Calculated properties

| Formula | Case | Functional | Remark | Frozen-atom removal energy (to take neutral HfS3 far away with every atom frozen) [eV] |
|---|---|---|---|---|
| S-substituted monoclinic HfO2(-111) (5.3 S/nm² on O sites, starting from the bare surface) | recoil ejection of HfS3 from the surface, kick along the outward normal to the entire HfS3 group with the ligands it shares with neighbours, 3 Hf–O and 5 S–Hf surface bonds, Hf 1.44 Å beneath the top atom, cell area 1.31 nm², 0 K | RPBE on r²SCAN geometries | not checked against measurements | 14.22 |